DFT results

A neutral Sb atom on N's site in H-covered AlN(0001)-2×2 with N adatoms (computational cell spanning 1.00 nm^2) was studied in r²SCAN+rVV10 (remark: this method missed its lab check; includes a rearrangement of the surface), where its segregation energy from the sixth atomic layer to an adatom's place (negative if favourable) equals -7.86 eV, its segregation energy from the sixth atomic layer to the second atomic layer (negative if favourable) equals -7.91 eV and its segregation energy from the sixth atomic layer to the fourth atomic layer (negative if favourable) equals -0.74 eV.

aminated m-HfO$_{2}$(001) (3.8 bridging NH$_{2}$, 3.8 bridging OH per nm²) with adsorbed W(CO)$_{6}$ (adsorbed as the whole molecule, 0.95 per square nanometre) was studied in r²SCAN+rVV10 (remark: not checked against measurements; the surface is metastable, as it has a lower form; at best metastable, as a reacted form is lower in r2SCAN+rVV10), where its adsorption energy (negative if bound) equals -0.65 eV.

CH2 adsorbed on Al/Rh-terminated RhAl(110) precovered with 7.9 CH3 per nm² (1.01 nm² cell) was studied in optB88-vdW//rev-vdW-DF2 (remark: the same calculation in rev-vdW-DF2 missed its lab check on clean surfaces), where its formation energy (against CH4(g) and H2(g)) equals 2.06 eV and its change in adsorption energy from the clean surface (positive if weaker) equals 0.72 eV.

Within r²SCAN ΔSCF on r²SCAN+rVV10 geometries, a surface Si atom (bonded to 4 Ni and Si, and to W of the adsorbate; level with the adsorbate-free surface's top heavy atom) beside reacted WCl5 (split into Cl4W (on Ni and Si) and Cl (on Si)) on bare, unpassivated NiSi(010) (space group No. 62, Pnma setting, b shortest) (adsorbed at an areal density of 0.89/nm²) (remark: its lab check passed, but had no case like this; the thin slab distorts; the surface is metastable, as it has a lower form; other products may be lower) is found to have a core-level Si 2p3/2 binding energy (from the Fermi level, calibrated to one measured line) of 99.04 eV, a core-level Si 2p3/2 binding-energy shift (relative to the substrate's own line) of -0.53 eV, an initial-state part of the Si 2p3/2 shift (relative to the substrate's own line) of -0.52 eV and a final-state (screening) part of the Si 2p3/2 shift (relative to the substrate's own line) of -0.01 eV.

the oxygen-vacancy–nitrogen complex near the interface of Al$_{2}$O$_{3}$-capped Al$_{0.25}$Ga$_{0.75}$N(0001) (interface 1 between Al$_{0.25}$Ga$_{0.75}$N (Ga face, (0001)) and amorphous Al$_{2}$O$_{3}$, 0.8 Å into the Al$_{2}$O$_{3}$) was studied in HSE06 hybrid DFT (remark: one site in one model), where its net spin moment (charge state +1) equals 0.00 μB, its length of the N atom's shortest bond, to N (charge state +1) equals 1.593 Å and its intrinsic atomic orbital (IAO) charge of the N atom (charge state +1) equals -0.66 e.

Within DFT-LDA, the anatase polymorph of TiO$_{2}$ with 1 Ga and 1 V incorporated substitutionally at Ti sites for every 16 formula units (stress-free P1 cell, most stable atomic arrangement found, axes from the ideal anatase lattice (a ≤ b), evaluated for a single domain at 0 K with strain clamped) (remark: the same calculation in r2SCAN+rVV10 missed its lab check; seems to include a switch that may be irreversible; the cell is polar, so this may be a frozen ferroelectric's response) is found to have a permittivity between fields of ±1 MV/cm (along a) of 84.8, a polarization induced by 1 MV/cm (along a, in the stiffer sense) of 4.46 μC/cm², an energy density stored at 1 MV/cm (along a, in the stiffer sense) of 2.18 J/cm³, a polarization induced by 1 MV/cm (along a, in the softer sense) of 10.39 μC/cm² and an energy density stored at 1 MV/cm (along a, in the softer sense) of 2.66 J/cm³.

Within rev-vdW-DF2 on r²SCAN+rVV10 geometries, one H2 molecule in amorphous-phase Hf$_{2}$Si$_{2}$O$_{5}$N$_{2}$ (lowest-energy site in one cell, centered 2.54 Å from the nearest atom of the pristine glass, shortest contact H–N 2.41 Å) (remark: not checked against measurements; a learned potential made the glass) is found to have a solution energy (from the free gas, negative if bound) of -0.05 eV.

A $\mathrm{Na_{i}}$-$\mathrm{Ge_{Si}}$ pair in quartz (silica) (space group P3$_{2}$21) (μ$_{tot}$(q = +1) = 0 μB, μ$_{tot}$(q = 0) = 1 μB, q = +1 in a metastable atomic configuration) was studied in HISS (remark: one charge is never the lowest (negative U); this method missed its lab check), where its transition level above valence band (+1/0) equals 6.64 eV and its transition level below conduction band (+1/0) equals 2.33 eV.

Within rev-vdW-DF2, solid Ta(C5Me5)2H3 (molecular crystal, SG P21/c, 8 f.u./primitive cell) is found to have a mean Ta-C bond length of 2.417 Å, a shortest intermolecular C-H contact of 2.61 Å, a shortest intermolecular H-H contact of 2.09 Å and a shortest intermolecular C-C contact of 3.44 Å.

Within optB86b-vdW on r²SCAN geometries, substitutional vanadium on the niobium site in Nb$_{2}$N (diniobium nitride) (space group P$\bar{3}$1m) (remark: not checked against measurements) is found to have a solution energy (against bulk V and bulk Nb) of 0.31 eV.

An O atom (bonded to 1 Al at 1.81 Å, 1 Ga at 1.82 Å and 1 In at 2.24 Å; 1.9 Å from the defect's centre; 0.6 Å into the amorphous InGa3Zn2O8 from the interface) at an O vacancy (charge +2; 0.2 Å into the amorphous InGa3Zn2O8 from the interface) in a stack of amorphous Al2O3 on amorphous InGa3Zn2O8 was studied in r²SCAN ΔSCF on HSE06 geometries (remark: atoms' shifts narrowly missed their lab check; one small model of the interface; includes a wider rearrangement of the stack), where its core-level O 1s binding-energy shift (relative to the same atom without the defect) equals 0.26 eV.

Within LAK with a full core hole on r²SCAN geometries, an O atom (neighbours Ga at 1.90 Å (which has 4 O), Ga at 2.00 Å (5 O), Zn at 2.03 Å (4 O), Zn at 2.09 Å (4 O)) in gallium zinc oxide (amorphous, 1 Ga per 2 Zn) (no defects, quench #4, broadening = 1 eV, energy calibrated to expt. ZnO peak) (remark: such values missed their lab check; a learned potential made the glass) is found to have an onset of the O K-edge absorption (where the cross-section reaches 0.25 Mb) of 532.36 eV, a centroid of the O K-edge absorption (over 528 to 548 eV) of 538.85 eV, a peak energy of the O K-edge absorption (1st of 2 peaks) of 534.2 eV and a peak energy of the O K-edge absorption (2nd of 2 peaks) of 537.8 eV.